Simulation summary

Formula; Case; Method; Remark; ε(1+/0) − Ev [eV]; Ec − ε(1+/0) [eV]
La2Si2O7 glass; Sn atom occupying a Si site, mean of the individual site values; HSE06; "this method failed its lab check; a learned potential made the glass; the carrier often lies away from the defect"; 0.98; 4.86